First-principles data

When LaMnO3 (space group Pm-3m, cubic) is calculated with r²SCAN+U, the magnetic moment is 0.8 μB/atom.